α-quartz silicon(IV) oxide [P3_221, #154], complex formed by a S-for-O substitution and a Sn-for-Si substitution, μ_tot(q = +3) = 1 μB, μ_tot(q = +2) = 0 μB, q = +3 in a metastable atomic configuration | r2SCAN (remark: it has rearranged away from the named sites; one charge is never the lowest (negative U); an unsure charge correction; one charge would lose its carrier to a band; from an extrapolated curve; such barriers missed their lab check, and real ones can be far lower) | Marcus barrier height for hole trapping at the defect with charge +2: 0.63 eV
c-diindium trioxide, N at an interstitial site, total spin moment of 1 μB in the +2 charge state and 2 μB in the +1 charge state | HSE06 (remark: one vibration describes it poorly; from an extrapolated curve; such barriers missed their lab check, and real ones can be far lower) | Marcus-theory energy barrier to electron capture, initial charge +2: 0.50 eV
anatase titanium(IV) oxide [I4_1/amd, #141], vacant Ti site, μ_tot(q = 0) = 2 μB, μ_tot(q = -1) = 1 μB, q = 0 in a metastable atomic configuration | DD-r2SCAN (remark: one charge is never the lowest (negative U); one vibration describes it poorly; from an extrapolated curve; such barriers missed their lab check, and real ones can be far lower) | Marcus-theory energy barrier to electron capture, initial charge 0: 0.12 eV